{"compound": "rock-salt LaSe(1 1 0) surface", "space_group": "#225", "system": "6.4 Å film", "method": "DFT (PBEsol)", "surface energy [J/m²]": 0.98}
{"compound": "TlPb(11-20) surface", "space_group": "#166", "system": "8.6 Å film", "method": "AM05", "work function [eV]": 3.44}